Compound; Space group; System; Method; Distance from the Be atom to its nearest neighbour, O (charge +1) [Å]; Displacement of the Be atom from the lattice site (charge +1) [Å]
MgZnO₂; Pmc2₁, No. 26; Be atom occupying a Mg lattice site, atomically ordered alloy; DFT (r2SCAN); 1.60; 0.46